Calculated properties

Crystal  Symmetry  Case  Theory  Remark  Result
reaction Ir(acac)(CO)2* → Ir(CH3C(O)CC(CH3)O)(CO)2* + H* on Ir(211) precovered with 5.5 H per nm²  -  1.82 nm² cell, acac: acetylacetonate  harmonic transition-state theory on RPBE//rev-vdW-DF2  the barrier may be far too high, as the path may not begin at the reactant's lowest pose; may be too fast, as any rise to the separated fragments isn't counted  log₁₀ of the reaction probability per gas-surface collision at 300 °C, without blocking by the layer -5.6
Ge  Fd-3m  cleavage through a sheet of Si on Ge sites in the (100) plane, 1.55 Si per nm² or 1 per 4 primitive cells of the plane, neutral cell, cut between atomic planes 1.42 Å apart  r2SCAN  not checked against measurements  change in work of separation per Si solute atom vs. the undoped crystal, without surface relaxation 0.52 eV; peak tensile stress in unrelaxed cleavage 24.9 GPa; relative change in maximum cleavage stress compared with the pristine crystal 4.1 %
β-Si3N4(0001) terminated with 6.0 NH2 and 6.0 NH groups per nm²  -  reaction N-H* + N-Sn(NMe2)3* → (N)2Sn(NMe2)2* + HNMe2 (later ligand exchange; following N-H* + Sn(NMe2)4 → N-Sn(NMe2)3* + HNMe2; the grafted Sn is bonded to one NH of the surface), simulation cell of area 1.50 nm²  transition-state theory on HSE06-D3(BJ)//r²SCAN+rVV10 with a ωB97M-V cluster correction  r2SCAN+rVV10 missed its lab check on barriers; may be largely strain  log₁₀ k at 100 °C (barrier crossing, k in s⁻¹) -5.6; log₁₀ k at 200 °C (barrier crossing, k in s⁻¹) -1.8; log₁₀ k at 300 °C (barrier crossing, k in s⁻¹) 0.7; log₁₀ k at 400 °C (barrier crossing, k in s⁻¹) 2.5
Si-Si oxidation in the SiH2(SiH3)-SiH3 silicon cluster model by H2O2(aq)  -  6 extra explicit H2O, [etchant] = 1 M, multistep oxidation pathway  PBE0-D3(BJ)/SMD//B3LYP-D4  this method missed its lab check; the change with temperature is unreliable  base-10 logarithm of the per-bond Eyring rate in s⁻¹ at 80 °C and an etchant concentration of 1 mol L⁻¹ -4.6
Langmuir–Hinshelwood step SiH4* + F* → SiH3* + HF* on the (321) surface of Mo precovered with 10.8 F per nm²  -  A = 1.11 nm²  harmonic transition-state theory on RPBE//rev-vdW-DF2  the layer rearranges into a higher form than its reference, and a lower one may exist; an adsorbed state may be short-lived; it may split as it lands  log10 of the forward rate constant in site⁻¹ s⁻¹ at 200 °C and unit coverages -0.7; log10 of the forward rate constant in site⁻¹ s⁻¹ at 300 °C and unit coverages 1.9; log10 of the forward rate constant in site⁻¹ s⁻¹ at 400 °C and unit coverages 3.7
conversion of adsorbed Ru(cymene)(chd) into adsorbed Ru(cyclo[C(CH(CH2)(CH3))CHCHC(CH3)CHCH])(chd) and adsorbed H on Ru(10-15) precovered with 5.9 CO per square nanometre  -  1.69 nm² cell, chd: 1,3-cyclohexadiene, cymene: p-cymene  optB88-vdW//rev-vdW-DF2  the same calculation in rev-vdW-DF2 missed its lab check on clean surfaces' barriers  difference in gas-referenced transition-state energy between the covered and clean surfaces (covered − clean) 1.45 eV
gaseous Ti(tBu)(OMe)3  -  name: (tert-butyl)trimethoxotitanium  ωB97X-D3(BJ)  -  q_Hirshfeld(Ti) 0.58 e; Hirshfeld partial charge of the t-Bu group -0.09 e; stockholder (Hirshfeld) charge per MeO ligand -0.16 e
WC  P-6m2  Zn impurity, rich limits from the elemental reference phases or the onset of spontaneous vacancy formation, neglecting secondary compound phases  PBEsol on r²SCAN geometries  the same calculation in r2SCAN missed its lab check  equilibrium activation energy for diffusion by the W vacancy mechanism, relative to its most stable site (W-rich limit) 9.47 eV; activation energy for C-vacancy-mediated diffusion at equilibrium under W-rich conditions, referenced to the most stable site 5.88 eV; activation energy for W-vacancy-mediated diffusion at equilibrium under C-rich conditions, referenced to the most stable site 8.98 eV; equilibrium activation energy for diffusion by the C vacancy mechanism, relative to its most stable site (C-rich limit) 7.35 eV
wurtzite AlN  P63mc  W on Al's site, charge 0, spin 3/2, about Cs symmetry, nucleus: N with 3 Al at 1.86 to 1.88 Å and 1 W at 2.18 Å, 2.18 Å from the atom with the most spin  HSE06  the ground state is unsure  ¹⁴N principal hyperfine coupling constant (smallest in magnitude) 7.01 MHz; intermediate-magnitude principal value of the ¹⁴N hyperfine tensor 7.29 MHz; principal ¹⁴N hyperfine coupling constant of largest magnitude 8.75 MHz; core polarisation term of the ¹⁴N isotropic HFCC -1.45 MHz
a-Ga-Zn-O (cation ratio Ga:Zn = 5:1)  -  O atom (neighbours Ga at 1.87 Å (which has 4 O), Ga at 1.95 Å (5 O), Ga at 1.98 Å (4 O); 2.55 Å from the defect) at an O vacancy holding one H (charge -1; as H on metal; the missing O was bonded to 3 Ga; nearest metals Ga at 1.6 Å, Ga at 1.7 Å, Ga at 2.2 Å, Ga at 3.2 Å and Ga at 3.3 Å)  HSE06 on r²SCAN geometries  such values missed their lab check; a learned potential made the glass; metals trap two of the electrons  NQCC C_Q for ¹⁷O 5.78 MHz; asymmetry parameter η of the electric field gradient tensor 0.70
second TS in the aqueous Sc-O bond-breaking reaction between HF and the Sc(OH)F(H2O)-OSc(OH)2(H2O) cluster model of Sc2O3  -  3 further explicit waters, etchant at 1 mol/L, a path on which the metal first binds the new group; at this point: Sc-O breaks  B3LYP-D4/C-PCM  -  magnitude of the unstable-mode frequency 73 cm-1
gaseous TaCl(OEt)  -  name: chloro(ethoxo)tantalum  G0W0@ωB97X-D3(BJ)//ωB97X-D3(BJ)  not checked against measurements; a ground state's spin is unsure; spin-contaminated  vertical ionization energy from occupied level 13 (counted from the HOMO, degenerate levels as one) 21.1 eV; vertical ionization energy from occupied level 14 (counted from the HOMO, degenerate levels as one) 24.4 eV; vertical ionization energy from occupied level 15 (counted from the HOMO, degenerate levels as one) 24.5 eV; vertical ionization energy from occupied level 16 (counted from the HOMO, degenerate levels as one) 31.1 eV
V_O near the SiO2/Si(001) interface  -  1.1 Å into the a-SiO2 from interface 1  HSE06  one site in one model; shallow levels aren't counted  stable charge q for EV ≤ EF ≤ EC of Si 0.00 e
bulk InSb (F-43m) in which 6.25% of the indium sites are occupied by zinc (impurity density 9.0×10²⁰ cm⁻³)  -  periodic doping, neutral charge state, lattice vectors held at pristine r2SCAN+rVV10 values, SOC off  TASK on r²SCAN geometries  not checked against measurements  carrier group velocity at the Fermi surface divided by that of the pristine host band, corrected for the array's zone folding 1; unfolded spectral weight at the Fermi level 96 %; Zn contribution to the band at the Fermi level 2.1 %; contribution of the replaced host atom to the band at the Fermi surface before doping 1.3 %
WSi2  I4/mmm  Ir on W's site  r2SCAN  -  QTAIM atomic charge q(Ir) -1.24 e; atomic magnetic moment of iridium 0 μ_B; Ω_rel -0.4 Å3; nearest Ir–Si separation 2.64 Å; nearest Ir–W separation 3.20 Å
4H-SiC  -  pair made of interstitial C and C on the Si site, 4H polytype, charge +1, spin 1/2, on the quasi-cubic site of Si, about Cs symmetry, nucleus: C with 4 Si at 1.88 to 1.89 Å, 4.24 Å from the atom with the most spin, mean of 2 alike  r²SCAN on HSE06 geometries  in a test radical the isotropic part was over 25% off the all-electron value  ¹³C Fermi contact term a 11.8 MHz; dipolar part of the ¹³C hyperfine interaction, (A∥ − A_iso)/2 1.41 MHz